Simulation summary

Calculations on MgTi2Pt2 (P4/mbm) with r²SCAN yield an average volume of magnesium atoms by Bader partitioning of 7.4 Å^3, an average volume of titanium atoms by Bader partitioning of 10.4 Å^3 and an average volume of platinum atoms by Bader partitioning of 27.8 Å^3.